Simulation summary

Crystal & Case & Method & Remark & Result \\
\hline
a-InGaZnO$_4$ with 6.9 surface OH sites per nm² & band of the scissor of SiH2 bonded to N and O (mixed with the C-C stretch of CH3 bonded to C; one mode per cell) at the reacting site before the step O-SiH2(NEt2)* + H2O → O-SiH2(OH)* + HNEt2 (earlier: SiH2(NEt2)2 binds at O-H and loses NEt2 as HNEt2), A$_{cell}$ = 1.2 nm² & rev-vdW-DF2 & such values missed their lab check in r2SCAN+rVV10; one small patch, and a learned potential made the glass & harmonic frequency ω 889 cm^-1 \\
fcc Cu Σ27(115)[1-10] symmetric tilt grain boundary with a solute W atom & Cu substitutional site, 2.0 Å off the boundary plane, 1 solute/1.00 nm² & r²SCAN & this method missed its lab check & segregation energy ΔE$_{seg}$ from a bulk Cu substitutional site (negative if bound) -0.09 eV \\